First-principles data

formula & method & result \\
\hline
the insertion of AlI into H3Ge-SH & OrbMol (a learned potential, on PBE0 structures) & binding energy of the complex 28.44 kJ/mol; insertion barrier 73.00 kJ/mol; reaction energy -149.68 kJ/mol \\
In for Si in plane 4 (site 2, with 4 Si as neighbours) at a contact of amorphous Ti0.50Si0.50 on Si, sample 3 & r²SCAN (VASP, relaxed) & segregation energy from the bulk -0.788 eV; shift of the electron barrier 0.596 eV; volume added by the dopant 5.43 Å³ \\
Ru (11$\bar{2}$2) grain boundary with C at interstitial site 1 & PET-MAD (a learned potential) & segregation energy per defect -0.998 eV; excess volume 0.279 Å \\
Σ7 (123) boundary in tungsten with boron occupying interstitial position 1 & PET-MAD (a learned potential, grain ang: 16, relaxed ang: 12) & segregation energy per defect -3.10 eV; boundary energy -0.368 J/m²; excess volume 0.480 Å \\